First-principles data

Formula, Symmetry, Case, Method, Theoretical widest gap near the Fermi level [eV], Theoretical gap between filled and empty levels [eV]
Lu2NbO8Ta, "P2, monoclinic", "neutral Nb on the Lu site (site 2 of 2), supercell of 24 atoms", GGA-PBEsol, 2.791, 0.000